First-principles data

La2Ge2Se (R-3m); HSE12; cell volume per atom: 25.8 Å^3/atom